Computed values

LaFe4Zn8 (space group I4/mmm); r2SCAN; worst-axis ρ_0λ: 24.7 ×10⁻¹⁶ Ω m²
Ca2Fe2Si2C (space group C2/m); r2SCAN; worst-axis ρ_0λ: 52.0 ×10⁻¹⁶ Ω m²
LuRu2Si2 (space group I4/mmm); r2SCAN; worst-axis ρ_0λ: 15.5 ×10⁻¹⁶ Ω m²
Ru5Ir7 (space group Cm); r2SCAN; worst-axis ρ_0λ: 5.89 ×10⁻¹⁶ Ω m²
Ta3W4 (space group I4/mmm); r2SCAN; worst-axis ρ_0λ: 12.1 ×10⁻¹⁶ Ω m²
Ca13Rh2 (space group P-1); r2SCAN; worst-axis ρ_0λ: 27.9 ×10⁻¹⁶ Ω m²
DyAgSb2 (space group P4/nmm); r2SCAN; worst-axis ρ_0λ: 69.8 ×10⁻¹⁶ Ω m²
Ba2CdAl7 (space group P-4m2); r2SCAN; worst-axis ρ_0λ: 102 ×10⁻¹⁶ Ω m²
BaSrIn2 (space group Pmm2); r2SCAN; worst-axis ρ_0λ: 52.0 ×10⁻¹⁶ Ω m²
La2Au3Al4Sn (space group P-4m2); r2SCAN; worst-axis ρ_0λ: 42.1 ×10⁻¹⁶ Ω m²
Ta4RhIr3 (space group Pmmm); r2SCAN; worst-axis ρ_0λ: 7.85 ×10⁻¹⁶ Ω m²
Y5Pt2Au2 (space group Cmce); r2SCAN; worst-axis ρ_0λ: 40.0 ×10⁻¹⁶ Ω m²
NiBr3 (space group R-3); r2SCAN+U+rVV10; worst-axis ρ_0λ: 125 ×10⁻¹⁶ Ω m²; spin polarization of the current: 100 %
YbNi2Ge2 (space group I4/mmm); r2SCAN; worst-axis ρ_0λ: 11.0 ×10⁻¹⁶ Ω m²
YPt3Ga6 (space group P21/m); r2SCAN; worst-axis ρ_0λ: 44.8 ×10⁻¹⁶ Ω m²
HfNi9Zn2 (space group P4/mmm); r2SCAN; worst-axis ρ_0λ: 33.9 ×10⁻¹⁶ Ω m²; spin polarization of the current: 9 %